First-principles data

compound, space group, functional, result
Ba6Sb2AsSe, No. 14, r2SCAN+rVV10, "electrons per atom (filled shells, As 4s) 1.8; band centre from the Fermi level (filled shells, As 4s) -9.86 eV; electrons per atom (filled shells, As 4p) 5.0; band centre from the Fermi level (filled shells, As 4p) -1.93 eV; electrons per atom (filled shells, Se 4p) 5.5; band centre from the Fermi level (filled shells, Se 4p) -3.65 eV"
La8IrGa3, P63mc, r²SCAN, "electrons per atom (filled shells, La 5d) 2.2; band centre from the Fermi level (filled shells, La 5d) -1.60 eV; electrons per atom (filled shells, La 4f) 0.2; band centre from the Fermi level (filled shells, La 4f) -1.29 eV; electrons per atom (filled shells, Ir 5d) 7.8; band centre from the Fermi level (filled shells, Ir 5d) -2.97 eV"
Ni2PtAl, No. 123, r²SCAN, "electrons per atom (filled shells, Ni 3d) 8.8; band centre from the Fermi level (filled shells, Ni 3d) -1.86 eV; electrons per atom (filled shells, Pt 5d) 9.0; band centre from the Fermi level (filled shells, Pt 5d) -4.12 eV; electrons per atom (filled shells, Al 3p) 2.3; band centre from the Fermi level (filled shells, Al 3p) -4.63 eV"
Lu5Si3B, No. 193, r²SCAN, "electrons per atom (filled shells, Lu 5d) 2.2; band centre from the Fermi level (filled shells, Lu 5d) -2.54 eV; electrons per atom (filled shells, Lu 4f) 14; band centre from the Fermi level (filled shells, Lu 4f) -4.55 eV; electrons per atom (filled shells, Si 3p) 3.1; band centre from the Fermi level (filled shells, Si 3p) -2.24 eV"
KAlSnS4, I-4, r2SCAN+rVV10, "electrons per atom (filled shells, K 3p) 6.0; band centre from the valence band top (filled shells, K 3p) -11.76 eV; electrons per atom (filled shells, Al 3p) 1.6; electrons per atom (filled shells, Sn 5s) 1.2; band centre from the valence band top (filled shells, Sn 5s) -7.53 eV; electrons per atom (filled shells, Sn 5p) 1.9"
LaPd5, Cmmm, r²SCAN, "electrons per atom (filled shells, La 5d) 2.1; band centre from the Fermi level (filled shells, La 5d) -2.86 eV; electrons per atom (filled shells, La 4f) 0.3; band centre from the Fermi level (filled shells, La 4f) -2.12 eV; electrons per atom (filled shells, Pd 4d) 9.3; band centre from the Fermi level (filled shells, Pd 4d) -2.35 eV"
C14H20Cl4N2O4U, No. 2, r2SCAN+rVV10, "electrons per atom (filled shells, Cl 3p) 5.5; band centre from the valence band top (filled shells, Cl 3p) -1.25 eV"
Sr7Ge3, No. 186, r²SCAN, "electrons per atom (filled shells, Ge 4s) 1.8; band centre from the valence band top (filled shells, Ge 4s) -7.26 eV; electrons per atom (filled shells, Ge 4p) 4.4; band centre from the valence band top (filled shells, Ge 4p) -0.91 eV"